Calculated properties

Sr8Zn2Ga (C2/m)
functional: DFT-r2SCAN
bulk elastic modulus: 17 GPa